crystal, system, method, remark, net Rh growth per cycle (100 °C) [atoms/nm²], net Rh growth per cycle (200 °C) [atoms/nm²]
thermal atomic layer deposition of Rh on Rh(111) using [RhCl(PF₃)₂]2 and CH₃CH₂OH, "doses: 10 Pa for 2 s then 100 Pa for 10 s, with 5 s purges", a mean-field microkinetic model on RPBE//rev-vdW-DF2 (worse than guessing on published processes), "this model missed its lab check; no growth of Rh; that may be false, as this functional puts deposition too far uphill", 0.00, 0.00